We ran binary-encounter-Bethe (BEB) theory on Hartree-Fock orbitals with an ωB97M-V threshold on gaseous GaCl2Br (name: bromodichlorogallium) (remark: not checked against measurements) and found that its electron-impact ionization rate coefficient (Maxwellian electrons, kT = 2 eV) is 1.9e-16 m³/s, its electron-impact ionization rate coefficient (Maxwellian electrons, kT = 3 eV) is 2e-15 m³/s, its electron-impact ionization rate coefficient (Maxwellian electrons, kT = 5 eV) is 1.5e-14 m³/s and its electron-impact ionization rate coefficient (Maxwellian electrons, kT = 10 eV) is 8.4e-14 m³/s.
When BiPh3 adsorbed on bare Cu(111) (associative (non-dissociative) adsorption at 0.67 nm⁻²) is calculated with r2SCAN+rVV10 (remark: this method missed its lab check; at best metastable, as a reacted form is lower in r2SCAN+rVV10), the adsorption energy (negative if bound) is -1.89 eV.
When Cl trapped at a vacancy of Al in NiAl (space group Pm-3m, no. 221) (Cl with 8 Ni and 5 Al neighbors, incl. vacancy formation, μ_Cl from HCl with H2 released, μ_Al from pure Al) is calculated with r2SCAN+rVV10 on rescaled r2SCAN geometries (remark: not checked against measurements), the solution energy (without zero-point energy) is 4.91 eV and the solution energy (with zero-point energy from r2SCAN) is 4.89 eV.
We ran LAK on r2SCAN geometries on an O atom (bonded to 4 In; 3.55 Å from the defect) at interstitial H (charge +1; as a hydroxyl; nearest metals Ga at 2.4 Å, In at 2.5 Å, Ga at 2.5 Å, In at 2.6 Å and In at 3.3 Å) in amorphous ternary oxide containing indium and gallium in a mole ratio of 3 to 1 (remark: such values missed their lab check; a learned potential made the glass) and found that its quadrupole coupling C_Q of ¹⁷O is 2.26 MHz.
When the gas-phase ion-pair formation e⁻ + GaF3(py) → GaF2(py)⁺ + F⁻ + e⁻ (py: pyridine) is calculated with PBE0-D3(BJ)//ωB97X-D3(BJ) (remark: not checked against measurements), the thermochemical threshold energy at 0 K is 8.67 eV.
When a vacancy on Si's site in β-Si3N4 (space group P63/m, no. 176) (q = -4, w/o free-carrier scattering, directional avg.) is calculated with PBEsol (partly with r2SCAN force constants) + T-matrix and Boltzmann transport (remark: the same calculation in r2SCAN missed its lab check on dopants that give free carriers; the defect's scattering is probably a little low; this method makes the pure crystal's conductivity far too high; a lower structure may have been missed; this charge state may not be the stable one), the lattice thermal conductivity at 300 K (1e17 defects/cm³) is 162 W/(m K), the lattice thermal conductivity at 300 K (1e18 defects/cm³) is 158 W/(m K), the lattice thermal conductivity at 300 K (1e19 defects/cm³) is 130 W/(m K), the lattice thermal conductivity at 300 K (1e20 defects/cm³) is 65.1 W/(m K) and the lattice thermal conductivity at 300 K (1e21 defects/cm³) is 24.1 W/(m K).
We ran binary-encounter-Bethe (BEB) theory on Hartree-Fock orbitals with an ωB97M-V threshold on gaseous WSCl (name: chlorosulfidotungsten) (remark: not checked against measurements; Hartree-Fock's electronic state may differ from DFT's) and found that its peak total electron-impact ionization cross section is 11.4 Å² and its electron energy at the peak of the ionization cross section is 66 eV.
We ran transition-state theory on r2SCAN+rVV10 on the reaction Co(CO)3(NO) → Co(CO)2(NO)* + CO on methylated a-SiO2 (SiOCH model) with 2.8 Si-CH3 and 1.4 OH per nm² (surface cell area 1.45 nm², p = 10 Pa) (remark: this method missed its lab check on sticking probabilities; one patch of a glass that a learned potential made; the slab may have a lower form) and found that its Arrhenius activation energy of the reaction from the adsorbed state (250 °C) is 1.51 eV, its log10 of the prefactor of the reaction from the adsorbed state in s⁻¹ (250 °C) is 13.4, its log10 of the rate constant of the reaction from the adsorbed state in s⁻¹ (250 °C) is -1.1, its log10 of the reverse rate constant in s⁻¹ (250 °C) is 9.4 and its log10 of the reaction probability per collision (250 °C) is -14.1.
When the (3 3 10)[1-10] symmetric tilt GB in C11b-structure WSi2 is calculated with PBEsol + Landauer transport (remark: the same calculation in r2SCAN missed its lab check on pure metals' clean boundaries; sensitive to the cell, as the crystal has few channels), the specific resistance is 9.29 fΩ m², the mean electron reflection probability is 60.6 % and the Landauer conductance per area is 0.06524 ×10¹⁵ S/m².
When the phosphorus–silver neutral-atom pair in isolation (lowest electronic state found, relative to the separated-atom limit) is calculated with scalar-relativistic LDA (remark: not checked against measurements), the interaction energy (0.25 Å apart) is 7600.9 eV, the interaction energy (0.3 Å apart) is 5038.0 eV, the interaction energy (0.35 Å apart) is 3503.0 eV, the interaction energy (0.4 Å apart) is 2457.5 eV, the interaction energy (0.45 Å apart) is 1758.5 eV and the interaction energy (0.5 Å apart) is 1290.9 eV.
We ran r2SCAN+rVV10 on a substrate-free Hf0.5Zr0.5O2 film with a thickness of 8 cation layers, cut parallel to the (101) plane of the polar Pca21 crystal (+3% in-plane biaxial strain, no adsorbates, polar axis along [001], Hf and Zr on alternating planes) (remark: not checked against measurements; it may have no barrier to the lower form; only metastable) and found that its polar displacement in the film's middle as a share of the bulk's (along the bulk's direction) is 51 %, its polar displacement of the cations relative to the anions in the film's middle (in-plane magnitude) is 0.121 Å and its polar displacement of the cations relative to the anions in the film's middle (toward the positive face) is 0.052 Å.
When the reaction O-H* + MoO2Cl2 → O-MoO2Cl* + HCl at a full inhibitor layer of iodoethane (bound by EtI + H* → C2H5* + HI; 4.5 per nm²) on amorphous Al2O3 with 7.2 OH/nm² (cell footprint 1.11 nm²) is calculated with ωB97M-V//r2SCAN+rVV10 (remark: not checked against measurements; one patch of a glass that a learned potential made; the separated products may be too high; the slab has a lower form), the reaction energy (from the separated reactants to the separated products) is -0.44 eV.